Computed values

With r²SCAN shifted to the HSE06 gap, we obtain for Ca3In2Ge3O12 [Ia-3d] an E_onset (direct absorption, α = 10/μm) of 5.56 eV, an absorption coefficient at 589 nm from direct transitions of 0.00 per μm and a limiting efficiency of a 0.5-micrometre-thick solar cell based on the direct absorption spectrum of 0.0 %.